{"formula": "isolated In adatom at the A step of stepped Ag(111) (square microfacet)", "xc": "transition-state theory on r2SCAN+rVV10", "remark": "this method missed its lab check on barriers; the prefactor is assumed, and may be tenfold off", "exchange rate per path for step descent at 25 °C [s⁻¹]": 4.5e+08, "exchange rate per path for step descent at 100 °C [s⁻¹]": 2.1e+09, "exchange rate per path for step descent at 250 °C [s⁻¹]": 1.2e+10, "exchange rate per path for step descent at 400 °C [s⁻¹]": 3.1e+10}
{"formula": "single Au atom adsorbed at the B step edge (triangular microfacet) of Co(0001)", "xc": "transition-state theory on RPBE", "remark": "the same calculation in r2SCAN+rVV10 missed its lab check on barriers; a lower route may have been missed; the prefactor is assumed, and may be tenfold off", "exchange rate per path for step descent at 25 °C [s⁻¹]": 4800, "exchange rate per path for step descent at 100 °C [s⁻¹]": 220000, "exchange rate per path for step descent at 250 °C [s⁻¹]": 1.8e+07, "exchange rate per path for step descent at 400 °C [s⁻¹]": 2e+08}
{"formula": "isolated Mn adatom at the A step of stepped Hf(0001) (square microfacet)", "xc": "transition-state theory on PBEsol", "remark": "the same calculation in r2SCAN+rVV10 missed its lab check on barriers; functionals disagree on its spin; the prefactor is assumed, and may be tenfold off", "exchange rate per path for step descent at 25 °C [s⁻¹]": 460000, "exchange rate per path for step descent at 100 °C [s⁻¹]": 9.4e+06, "exchange rate per path for step descent at 250 °C [s⁻¹]": 3e+08, "exchange rate per path for step descent at 400 °C [s⁻¹]": 2e+09}
{"formula": "isolated Rh adatom at the A step of stepped Pd(111) (square microfacet)", "xc": "transition-state theory on PBEsol", "remark": "the same calculation in r2SCAN+rVV10 missed its lab check on barriers; the adatom is metastable, as it's lower once it enters or rearranges the surface; the prefactor is assumed, and may be tenfold off", "exchange rate per path for step descent at 25 °C [s⁻¹]": 1.1e+10, "exchange rate per path for step descent at 100 °C [s⁻¹]": 3.2e+10, "exchange rate per path for step descent at 250 °C [s⁻¹]": 1.1e+11}